Computed values

1. a-Si2N2O surface with 1.7 NH2 nm⁻², 3.4 OH nm⁻² and 3.4 NH nm⁻², Si2H6 adsorbed, 1.18 nm² cell, gas at 10 Pa: transition-state theory on HSE06-D3(BJ)//r2SCAN+rVV10 (remark: not checked against measurements; one patch of a glass that a learned potential made; the slab has a lower form) log10 of the equilibrium site occupancy (fraction of sites) by the intact molecule at 250 °C, neglecting reactions -6.6
2. one Ir atom on free-standing pristine monolayer 1T-PtSe2, where it lands, in a periodic sheet of 48 atoms: r2SCAN+rVV10 E_HOMO − E_vac (atom side) -5.34 eV, energy of the lowest unoccupied state referenced to the atom-side vacuum level -5.14 eV
3. bare RuAl(110), surface Ru atom (bonded to 6 Al and 4 Ru, and to O of the adsorbate; level with the adsorbate-free surface's top heavy atom) beside intact adsorbed MoOCl4, coverage 1.00 per nm²: r2SCAN ΔSCF on r2SCAN+rVV10 geometries (remark: its lab check passed, but had no case like this; its calibration, in a metal, may not carry over; at best metastable, as a reacted form is lower) Ru 3d5/2 core-level binding energy (CLBE, Fermi-level reference, aligned to one measured peak) 278.53 eV
4. clean a-HfO2 surface, reaction [C2H6N]* + HfCl4 → Cl* + [C2H6N]HfCl3* at a full inhibitor layer of (dimethylamino)trimethylsilane (bound by SiMe3(NMe2) → SiC3H9* + C2H6N*; 0.8 per nm²), 1.19 nm² cell: rev-vdW-DF2//r2SCAN+rVV10 (remark: not checked against measurements; in the adsorbed product the ligand only bridges to the surface; one patch of a glass that a learned potential made; other bonds change too) energy change of reaction from isolated reactants to adsorbed products -3.12 eV